First-principles data

compound  symmetry  functional  result
MnCoGe  #129  DFT-r2SCAN  gain of a spin spiral over the lowest collinear order 0.0 meV per magnetic atom; twist of the spin spiral 0 ° per nm; angle from collinear of the spiral's nearest spins that turn 0.00 °
beta-VO(PO4)  -  DFT-r2SCAN  density 3.23 g/cm³; energy above competing phases -72 meV/atom; cohesive energy 5.61 eV/atom